Compound & Space group & System & Method & ε(0) & expt. \\
\hline
geikielite (MgTiO$_3$) & R-3, No. 148 & under uniaxial strain of -3.6% in the [1-100] direction, other dimensions fixed & r²SCAN & 16.5 & unstrained MgTiO3 (R-3): static permittivity 17 (ceramic, at 5 GHz) \\